Within PET-OMat-S (machine-learned potential), FeSe2 [P63/mmc] (remark: doubtful: it includes the strain energy of another functional's geometry) is found to have an energy relative to the Pnnm structure of 170.5 meV/atom.
Within LDA (VWN), 1T-cobalt ditelluride (remark: doubtful: it includes the strain energy of another functional's geometry) is found to have an energy relative to the Pnnm structure of -8.87 meV/atom.
Within SCAN, indium monosulfide [Pnnm] (input structure in space group P21/c) is found to have an energy relative to the Pnnm structure of -0.04 meV/atom.